Calculated properties

indium selenide bromide (InSeBr) (P6₃mc)
functional: SCAN
computed band-gap energy: 2.00 eV

CuAu-type copper indium sulfide, +0.5% uniaxial strain along [110]
functional: HSE06 hybrid DFT
average transverse strain: -0.250 %